{"formula": "fluorinated monoclinic HfO2(-111), with 18.3 F per nm²", "case": "ligand transfer F* + SiFCl3 → Cl* + SiF2Cl2, which hands Cl to a top Hf atom (originally bonded to 5 F and 3 O), 1.31 nm² cell", "xc": "rev-vdW-DF2//r2SCAN+rVV10", "remark": "r2SCAN+rVV10 missed its lab check on barriers; the barrier may be largely the molecule's release from another site; the starting site has a lower form; the surface is metastable, as it has a lower form", "reaction barrier with respect to the adsorbed reactant [eV]": 1.09, "transition state energy with respect to the separated reactants [eV]": 0.70, "reverse activation energy from the adsorbed products [eV]": 0.59}
{"formula": "polar o-phase Hf₀.₅Zr₀.₅O₂ (Pca2_1) doped with Sr on 3.12% of cation sites, with 1.56% of the O sites vacant for charge compensation and a further 3.12% vacant uncompensated", "case": "unstressed, one Zr₁₆Hf₁₅SrO₆₁ special quasi-random structure, single-domain, long axis labelled 1, positive 3 along the polarization relative to the fluorite parent phase", "xc": "HSE06", "remark": "not checked against measurements", "C44 [GPa]": 85, "C55 [GPa]": 73, "C66 [GPa]": 114}
{"formula": "the aqueous oxidation of the Si-Si bond of SiF3-SiH3 (a cluster model of silicon) by H2O2 with HCl", "case": "3 further explicit waters, etchant at 1 mol/L, its parts already together, multistep oxidation", "xc": "LC-ωPBE-D3(BJ)/SMD//B3LYP-D4", "remark": "this method missed its lab check; in ωB97M-V/SMD it lies below a neighboring minimum, so is no barrier from that side", "relative Gibbs energy of TS1 (Si-O bond forming and H transfer, 25 °C, separated reactants taken as zero) [kJ/mol]": 42.9}
{"formula": "amorphous In-Ga-Zn oxide (In:Ga:Zn = 2:1:2)", "case": "In atom (bonded to 6 O; 3.17 Å from the defect) at an O vacancy holding two H (charge +2; as one H on metal and a hydroxyl; the missing O was bonded to 2 In and 1 Zn; nearest metals In at 1.8 Å, Zn at 2.5 Å, Zn at 2.7 Å, In at 2.8 Å and Zn at 3.2 Å)", "xc": "r2SCAN", "remark": "not checked against measurements; a learned potential made the glass; the structure isn't a minimum in HSE06; includes a lasting rearrangement of the glass; without the cell's charged background, about 0.2 eV higher per unit of positive charge; with the core hole its sign may differ", "ΔEB(In 1s, initial state) with respect to the pristine-film In average [eV]": 0.39, "defect-induced initial-state shift in the In 1s binding energy of the same atom [eV]": 0.06}
{"formula": "a-InGaZnO (In:Ga:Zn = 3:1:1)", "case": "O atom (bonded to 3 In and 1 Ga; 3.48 Å from the defect) at an O vacancy with one H 2.8 Å away (charge -1; as H on metal; the missing O was bonded to 3 In and 1 Ga; the metals nearest to the vacant site are Ga at 1.4 Å, In at 2.0 Å, In at 2.5 Å, In at 3.6 Å and Ga at 3.9 Å)", "xc": "LAK on r2SCAN geometries", "remark": "such values missed their lab check; a learned potential made the glass; metals trap two of the electrons, and in HSE06 such forms are almost never as stable as charge +1", "electric quadrupole coupling constant C_Q of the O-17 nucleus [MHz]": 1.97}
{"formula": "MoS₂ 6-layer with stacking sequence AbA/BcB/CaC/BcB/CaC/BcB", "case": "stacking sequence read from the bottom up, capital letters denote anions", "xc": "rev-vdW-DF2", "remark": "not checked against measurements", "VBM relative to the vacuum level above [eV]": -5.479, "CBM energy referenced to the top-surface vacuum level [eV]": -4.563}
{"formula": "polar Pca2₁ HfO₂ containing Ho on 12.5% of cation sites together with compensating O-site vacancies on 3.12% of O sites", "case": "zero stress, single Hf₂₈Ho₄O₆₂ SQS, homogeneous polarization switching via Pbcm, O ions crossing the cation planes", "xc": "LDA", "remark": "the same calculation in r2SCAN+rVV10 missed its lab check; real films switch at far lower fields", "intrinsic Ec from the steepest slope of the path (forward) [MV/cm]": 23.6, "ideal coercive field from the steepest point of the switching energy profile, backward [MV/cm]": 29.8}
{"formula": "gaseous 2-butyne", "case": "C atom (bonded to 2 C; one of 2 alike), molecule in vacuo", "xc": "all-electron r2SCAN ΔSCF on r2SCAN+rVV10 geometries", "C 1s binding energy shift relative to C bonded to 4 H in gas-phase CH₄ [eV]": -0.75}
{"formula": "6-coordinate surface site on α-AlF₃(01-12)", "case": "reaction Al* + F* + Sn(acac)2(g) → Al(acac)* + SnF(acac)(g) at a top Al atom (originally bonded to 6 F), A = 1.92 nm² per surface cell", "xc": "RPBE//r2SCAN+rVV10", "remark": "not checked against measurements", "reaction energy of the ligand's uptake [eV]": -0.81}
{"formula": "bare β-Ga2O3(010)", "case": "O atom (bonded to C; O-C 1.13 Å) of intact adsorbed Mo(CO)6, coverage 0.73 per nm²", "xc": "r2SCAN on r2SCAN+rVV10 geometries", "remark": "the surface is metastable, as it has a lower form", "ground-state q_Bader(O) [e]": -1.10}
{"formula": "wurtzite GaN", "sg": "P63mc", "case": "Ru on Ga's site, charge +2, spin 1/2, about Cs symmetry, nucleus: Ga with 4 N at 1.92 to 2.03 Å, 3.2 Å from the atom with the most spin, mean of 2 alike", "xc": "HSE06", "remark": "the isotropic part lacks core polarization", "smallest-magnitude principal value of the ⁶⁹Ga hyperfine tensor [MHz]": 4.80, "⁶⁹Ga A-tensor eigenvalue of intermediate magnitude [MHz]": 4.93, "⁶⁹Ga principal hyperfine coupling constant (largest in magnitude) [MHz]": 10.7}
{"formula": "cuprite (Cu₂O)", "case": "Cl_O–Cl_O complex, minimum-energy configuration at every charge state", "xc": "HSE06", "remark": "not checked against measurements", "(+/0) CTL above the VBM [eV]": 0.98, "pressure derivative of the (+1/0) level position above the valence-band maximum [meV/GPa]": -112, "linear pressure coefficient of E_CBM − ε(+1/0) [meV/GPa]": 136}
{"formula": "InGaZnO₄", "sg": "P2/m", "case": "Li_Zn–Fᵢ complex, Ga and Zn ordered in rows, charge +1, spin 3/2, about C1 symmetry, nucleus: F with 1 Li at 1.87 Å, 1 Ga at 1.92 Å and 1 Zn at 1.99 Å, part of the defect, 2.32 Å from the atom with the most spin", "xc": "PBEsol on HSE06 geometries", "Voronoi spin population of the atom [electrons]": 0.061}
{"formula": "SiH₃N(CH₃)₂* → SiH₂N(CH₃)₂* + H* on Cl-precovered, Si-terminated TaSi₂(10-12) (7.9 Cl/nm²)", "case": "lateral cell area: 1.53 nm²", "xc": "harmonic transition-state theory on r2SCAN+rVV10//rev-vdW-DF2", "remark": "the same calculation in rev-vdW-DF2 missed its lab check on clean surfaces' barriers; the layer has a lower arrangement that the search missed; the surface itself rearranges; the layer rearranges into a higher form than its reference, and a lower one may exist; may include a further rebuilding of the surface; any barrier to entering the layer is left out; may be too fast, as any rise to the separated fragments isn't counted", "log10 of the reactive sticking coefficient at 300 °C, neglecting site blocking by the layer": -2.3}
{"formula": "a shorted capacitor of polar (Pca21) HfO2 (001) between Zr(0001) electrodes", "case": "8 cation planes thick, hcp Zr strained to fit the film, abrupt single-domain model, polarization counted from cubic fluorite", "xc": "PBEsol on r2SCAN+rVV10 geometries", "remark": "the same calculation in r2SCAN+rVV10 missed its lab check; the electrode is strained by up to 7.1%; an electrode reconstructed; includes any change in the interface's bonding", "ΔφBn on switching P from pointing toward the electrode to pointing away from it [eV]": -0.25}
{"formula": "hydrogenated amorphous silicon, with 10% H (modelled as H12Si108)", "case": "reaction Si-H + HCl → Si-Cl + H2 of one molecule with one Si-H bond, at one 1.5 Å bond picked as typical, with the attacked Si bonded to H at 1.50, Si at 2.33, Si at 2.35 and Si at 2.48 Å, and the leaving H to 1 Si", "xc": "rev-vdW-DF2 on r2SCAN+rVV10 geometries", "remark": "not checked against measurements; a learned potential made the glass; some cells of the glass have a lower form", "initial-state energy (molecule next to the bond) referenced to the free gas and the bare glass [eV]": 0.76}